Cu2HfP2 (P-3m1) was studied in HSE12s, where its density of electronic states g(E) within roughly 0.2 eV on either side of the Fermi level equals 0.073 states/eV per atom.

tetragonal Pd2GaSi (#123) was studied in PBEsol, where its density of electronic states g(E) within roughly 0.2 eV on either side of the Fermi level equals 0.310 states/eV per atom, its average Fermi velocity equals 8.139 10⁵ m/s, its isotropic shear modulus μ (Hill approximation) equals 32.71 GPa, its VRH Young's modulus equals 91.97 GPa, its C11 equals 203.2 GPa and its C12 equals 151.9 GPa.

tetragonal Fe2NiRu5 (#139) was studied in PBEsol, where its density of electronic states g(E) within roughly 0.2 eV on either side of the Fermi level equals 1.227 states/eV per atom, its isotropic shear modulus μ (Hill approximation) equals 174.1 GPa, its VRH Young's modulus equals 441.9 GPa, its C11 equals 488.6 GPa, its C12 equals 241.8 GPa and its C13 equals 233.9 GPa.

Within r2SCAN, rhombohedral BaCuGe2 (#166) (remark: doubtful: the average over energy may be far from the value at the Fermi level itself, and can even change the other way) is found to have a density of electronic states g(E) within roughly 0.2 eV on either side of the Fermi level of 0.314 states/eV per atom.